DFT results

Q: What does HSE give for the (110) face of melilite-type Ca2ZnGe2O7 (terminated by Ca over 2 O, from the bulk band edges)?
A: The IP is 7.6 eV.

Task: estimate the HSE result for the (011) face of farringtonite magnesium phosphate (space group P21/c, #14) (terminated by O over Mg, O, P and O, from the bulk band edges).
Answer: IP 9.1 eV